{"compound": "clean Si(001)-2×1, calculated in a cell of four dimers", "system": "neutral Bi atom on Si's site, 1.18 nm² cell", "method": "rev-vdW-DF2//r2SCAN+rVV10", "remark": "r2SCAN+rVV10 missed its lab check; includes a rearrangement of the surface", "layer-9-to-layer-3 segregation energy, beneath-dimer-row position, negative values favour segregation [eV]": -0.36, "segregation energy to the 4th atomic layer from the 9th, under a dimer row (negative = energetically favored) [eV]": -0.40}
{"compound": "clean Ge(001)-2×1", "system": "neutral Pb atom on Ge's site, 1.28 nm² cell", "method": "HSE06-D3(BJ)//r2SCAN+rVV10", "remark": "r2SCAN+rVV10 missed its lab check; includes a rearrangement of the surface", "layer-9-to-layer-3 segregation energy, beneath-dimer-row position, negative values favour segregation [eV]": -0.13, "segregation energy to the 4th atomic layer from the 9th, under a dimer row (negative = energetically favored) [eV]": 0.09}